First-principles data

Calculations on the reaction Ru(PhEt)(Et-chd·H)* + H2 → Ru(Et-chd·H)(H2)* + PhEt on a-SiO₂ (OH coverage 4.1 nm⁻²) after O-H(surf) + Ru(PhEt)(Et-chd)(g) → O-Ru(PhEt)(Et-chd·H)(surf) (1.45 nm² periodic slab model) with HSE06-D3(BJ)//r2SCAN+rVV10 (remark: not checked against measurements; one patch of a glass that a learned potential made; the precursor's own reaction is doubtful; the slab has a lower form) yield an energy of the separated products relative to the separated reactants of 1.32 eV. Calculations on the reaction CH3C* → CH3* + C* on Ru(10-15) with r2SCAN+rVV10//rev-vdW-DF2 (remark: not checked against measurements) yield an energy of reaction with all species adsorbed separately of -0.18 eV. Calculations on the reaction Si-CH3 + HBr → Si-Br + CH4 of one molecule with one Si-CH3 bond in OSG network (SiCOH) of composition Si₂₇C₁₈O₄₅H₅₄ with 1.5 silicon atoms per CH3 group (one typical bond, r = 1.83 Å, θ(Si–C–X) = 109°/110°/113°, nearest neighbors of attacked Si: 3 O and 1 C, of leaving C: 3 H and 1 Si) with PBE0-D3(BJ) on r2SCAN+rVV10 geometries (remark: the same calculation in r2SCAN+rVV10 missed its lab check on reaction energies; the glass is a bond-switching model) yield a ΔE_rxn (vs. free molecule + empty glass, by-product removed to the gas phase, negative = favourable) of -0.91 eV. Calculations on BH₃* + Br* → BH₂* + HBr* on Mo(321) with RPBE//rev-vdW-DF2 (remark: not checked against measurements) yield an energy of reaction with all species adsorbed separately of 2.07 eV. Calculations on the reaction Ru(tmm)(CO)3 → Ru(tmm)(CO)2* + CO* (Ru(tmm)(CO)3 = tricarbonyl(trimethylenemethane)ruthenium) at a full inhibitor layer of hexanethiol (bound by HexSH → C6H13S* + ½ H2; 6.1 per nm²), less one molecule per cell, on clean (111) surface of copper (1.48 nm² periodic slab model) with optB88-vdW//r2SCAN+rVV10 (remark: not checked against measurements; the inhibitors move aside, over an unknown barrier) yield a ΔE_rxn (separated reactants → adsorbed products) of 2.41 eV. With rev-vdW-DF2, we obtain for the elementary step SiF₄* + * → SiF₃* + F* on tetragonal MoSi₂(112) with Si termination (remark: not checked against measurements) an energy of reaction with all species adsorbed separately of -0.97 eV. Calculations on the etch step (*Si)2(*SiF)GeF + F(g) → (*Si)2GeF2 + *SiF• (F• breaking the Ge-Si dimer bond, from the Ge side; Ge in place of the reacting Si atom) on Si(100)(2×1)-F, one F atop each dimer atom (in-plane supercell area: 1.18 nm2) with rev-vdW-DF2//r2SCAN+rVV10 (remark: not checked against measurements) yield a reaction energy from the separated reactants to the product of -3.34 eV. Calculations on the reaction Ir(CH3C(O)CC(CH3)O)(CO)2* → Ir(CO)2* + CH3C(O)CC(CH3)O* on Ir(211) with rev-vdW-DF2 (remark: this method puts whole depositions too far uphill) yield an energy of reaction with all species adsorbed separately of -0.64 eV. With optB88-vdW//rev-vdW-DF2, we obtain for SiH₂Br(ads) → SiH₂(ads) + Br(ads) on Si-terminated C54-phase TiSi₂(111) (remark: not checked against measurements) an energy of reaction with all species adsorbed separately of -0.05 eV. With RPBE//rev-vdW-DF2, we obtain for CH₃N(a) → CH₃(a) + N(a) on the Si-terminated (110) face of Mo₅Si₃ (remark: not checked against measurements) an energy of reaction with all species adsorbed separately of 0.19 eV. With ωB97M-V//r2SCAN+rVV10, we obtain for the reaction SiH4(g) + H* → SiH3* + H2(g) (exchange with a surface group; the molecule's H atom bonds to the surface group's H atom, and the rest of the molecule stays on the surface) at a surface N adatom on 2×2-reconstructed AlN(0001) surface with N adatoms and H coverage (1.00 nm² simulation cell) (remark: not checked against measurements; other bonds change too; the product isn't quite the equation's) an overall reaction energy, from separated reactants to separated products of 2.41 eV and an energy cost of desorbing the gaseous product from the surface of 0.10 eV. Calculations on the surface reaction SiCl₃N(C(CH₃)(NCH(CH₃)₂))(CH(CH₃)₂)(ads) → SiCl₂N(C(CH₃)(NCH(CH₃)₂))(CH(CH₃)₂)(ads) + Cl(ads) on NiSi(111) with Ni/Si termination with RPBE//rev-vdW-DF2 (remark: not checked against measurements; a lower, chelated state may have been missed) yield an energy of reaction with all species adsorbed separately of -1.65 eV. With RPBE//r2SCAN+rVV10, we obtain for the etch step Cl2(g) → Cl (on 1 O) + Cl (on 3 Y) (Cl2 breaking its Cl-Cl bond) on adsorbate-free bixbyite Y₂O₃(111) (lateral cell size: 1.94 nm²) (remark: not checked against measurements) a reaction energy from separated reactants to product of -1.45 eV. Calculations on CH₃N(CH₂)CH₃* dissociation to CH₃N(CH)CH₃* + H* on Ni-terminated δ-Ni₂Si(100) (cell axes ordered b < a < c) with optB88-vdW//rev-vdW-DF2 (remark: not checked against measurements) yield an energy of reaction with all species adsorbed separately of 0.49 eV. Calculations on CH₃N(a) → CH₂N(a) + H(a) on the Al-terminated (100) face of RuAl with optB88-vdW//rev-vdW-DF2 (remark: not checked against measurements) yield an energy of reaction with all species adsorbed separately of 0.21 eV. With rev-vdW-DF2, we obtain for the reaction Hf(NH2)Cl4* → Hf(NH2)Cl3* + Cl* on Hf/N-terminated HfN(100) (remark: this method puts whole depositions too far uphill; the program warned about an electronic state) an energy of reaction with all species adsorbed separately of -0.41 eV.